the gas-phase dissociative electron attachment e⁻ + MoO2(NH2)(iPr-amd) → MoO2(iPr-amd) + NH2⁻ (iPr-amd: N,N'-diisopropylacetamidinato) was studied in PBE0-D3(BJ)//ωB97X-D3(BJ) (remark: not checked against measurements), where its Eth (thermochemical, 0 K) equals 2.16 eV.
the gas-phase dissociative ionization e⁻ + TiCl4(thf) → TiCl4⁺ + THF + 2 e⁻ (thf: tetrahydrofuran) was studied in B2GP-PLYP-D3(BJ)//ωB97X-D3(BJ) (remark: not checked against measurements), where its Eth (thermochemical, 0 K) equals 11.94 eV.
the gas-phase ion-pair formation e⁻ + Zr(tBu)(OMe)3 → Zr(OMe)3⁺ + tBu⁻ + e⁻ was studied in PBE0-D3(BJ)//ωB97X-D3(BJ) (remark: not checked against measurements), where its Eth (thermochemical, 0 K) equals 8.58 eV.
Within PBE0-D3(BJ)//ωB97X-D3(BJ), the gas-phase dissociative ionization e⁻ + PH2(hmds) → PH(hmds) + H⁺ + 2 e⁻ (hmds: bis(trimethylsilyl)amido) (remark: not checked against measurements) is found to have an Eth (thermochemical, 0 K) of 16.67 eV.
Within B2GP-PLYP-D3(BJ)//ωB97X-D3(BJ), the gas-phase dissociative ionization e⁻ + Zr(NMe2)3(OSiH3) → Zr(NMe2)2(OSiH3) + NMe2⁺ (rearranged) + 2 e⁻ (remark: not checked against measurements) is found to have an Eth (thermochemical, 0 K) of 9.62 eV.
Within ωB97M-V//ωB97X-D3(BJ), the gas-phase ion-pair formation e⁻ + LaCp2Br → LaCpBr⁺ + Cp⁻ + e⁻ (remark: not checked against measurements) is found to have an Eth (thermochemical, 0 K) of 7.86 eV.
Within r2SCAN-D4//ωB97X-D3(BJ), the gas-phase dissociative ionization e⁻ + Pd(OH)(dmap) → Pd(OH)⁺ + dmap + 2 e⁻ (dmap: 1-dimethylamino-2-propoxo) (remark: not checked against measurements; the double hybrid and the other functionals disagree) is found to have an Eth (thermochemical, 0 K) of 11.90 eV.
Within CCSD(T)//ωB97X-D3(BJ), the Mo(CO)2 + allyl⁺ fragmentation channel of gaseous Mo(allyl)(CO)2 under electron impact, with 2 e⁻ outgoing (remark: not checked against measurements; some of this molecule's thresholds have a large triples correction; a ground state's spin is unsure) is found to have an Eth (thermochemical, 0 K) of 11.18 eV.
Within PBE0-D3(BJ)//ωB97X-D3(BJ), the gas-phase ion-pair formation e⁻ + BMe2(CH2SiMe3) → BMe(CH2SiMe3)⁺ + CH3⁻ + e⁻ (remark: not checked against measurements) is found to have an Eth (thermochemical, 0 K) of 9.82 eV.
the gas-phase dissociative electron attachment e⁻ + AlMe3(NMe3) → AlMe3⁻ + NMe3 was studied in CCSD(T)//ωB97X-D3(BJ) (remark: not checked against measurements), where its Eth (thermochemical, 0 K) equals 1.27 eV.
the gas-phase dissociative electron attachment e⁻ + Nb(iPr)F4 → Nb(iPr)F3⁻ (rearranged) + F was studied in PBE0-D3(BJ)//ωB97X-D3(BJ) (remark: not checked against measurements; a ground state's spin is unsure), where its Eth (thermochemical, 0 K) equals 4.44 eV.
electron-impact ion-pair formation from gas-phase WOF4(AsH3) giving WF4(AsH3)⁺ and O⁻ was studied in CCSD(T)//ωB97X-D3(BJ) (remark: not checked against measurements; some of this molecule's thresholds have a large triples correction), where its Eth (thermochemical, 0 K) equals 13.62 eV.
the gas-phase dissociative ionization e⁻ + InMe(SMe) → InMe + SMe⁺ (rearranged) + 2 e⁻ was studied in ωB97M-V//ωB97X-D3(BJ) (remark: not checked against measurements), where its Eth (thermochemical, 0 K) equals 9.40 eV.
Within r2SCAN-D4//ωB97X-D3(BJ), the gas-phase dissociative electron attachment e⁻ + La(OH)(OiPr)2 → La(OH)(OiPr)⁻ + OiPr (remark: not checked against measurements) is found to have an Eth (thermochemical, 0 K) of 4.03 eV.
the gas-phase dissociative ionization e⁻ + Se(NEt2)(OH) → Se(OH) + NEt2⁺ (rearranged) + 2 e⁻ was studied in CCSD(T)//ωB97X-D3(BJ) (remark: not checked against measurements), where its Eth (thermochemical, 0 K) equals 7.42 eV.
Within r2SCAN-D4//ωB97X-D3(BJ), the gas-phase dissociative ionization e⁻ + CoCp(py) → Co(py) + Cp⁺ + 2 e⁻ (py: pyridine) (remark: not checked against measurements) is found to have an Eth (thermochemical, 0 K) of 11.98 eV.
the gas-phase dissociative electron attachment e⁻ + La(OH)(OiPr)2 → La(OiPr)2⁻ + OH was studied in ωB97M-V//ωB97X-D3(BJ) (remark: not checked against measurements), where its Eth (thermochemical, 0 K) equals 4.53 eV.
Within ωB97M-V//ωB97X-D3(BJ), the gas-phase ion-pair formation e⁻ + Hf(OMe)4(thf) → Hf(OMe)3(thf)⁺ + OCH3⁻ + e⁻ (thf: tetrahydrofuran) (remark: not checked against measurements) is found to have an Eth (thermochemical, 0 K) of 7.50 eV.
the gas-phase dissociative ionization e⁻ + PdH(hfac) → PdH⁺ + hfac + 2 e⁻ (hfac: hexafluoroacetylacetonato) was studied in r2SCAN-D4//ωB97X-D3(BJ) (remark: not checked against measurements), where its Eth (thermochemical, 0 K) equals 11.90 eV.
the gas-phase dissociative electron attachment e⁻ + ScCp2(SiH3) → ScCp(SiH3) + Cp⁻ was studied in PBE0-D3(BJ)//ωB97X-D3(BJ) (remark: not checked against measurements), where its Eth (thermochemical, 0 K) equals 2.64 eV.
Within B2GP-PLYP-D3(BJ)//ωB97X-D3(BJ), the gas-phase dissociative ionization e⁻ + Ru(acac)2(cod) → Ru(acac)(cod) + acac⁺ (rearranged) + 2 e⁻ (acac: acetylacetonato, cod: 1,5-cyclooctadiene) (remark: not checked against measurements) is found to have an Eth (thermochemical, 0 K) of 11.34 eV.
Within ωB97M-V//ωB97X-D3(BJ), the gas-phase dissociative electron attachment e⁻ + CoCp(CO)(py) → CoCp(py)⁻ + CO (py: pyridine) (remark: not checked against measurements; a ground state's spin is unsure; spin-contaminated) is found to have an Eth (thermochemical, 0 K) of 0.38 eV.
the gas-phase ion-pair formation e⁻ + LaCl2(NEt2) → LaCl(NEt2)⁺ (rearranged) + Cl⁻ + e⁻ was studied in PBE0-D3(BJ)//ωB97X-D3(BJ) (remark: not checked against measurements), where its Eth (thermochemical, 0 K) equals 6.77 eV.
Within r2SCAN-D4//ωB97X-D3(BJ), the gas-phase ion-pair formation e⁻ + GaCl2(iPr-amd) → GaCl(iPr-amd)⁺ + Cl⁻ + e⁻ (iPr-amd: N,N'-diisopropylacetamidinato) (remark: not checked against measurements) is found to have an Eth (thermochemical, 0 K) of 6.89 eV.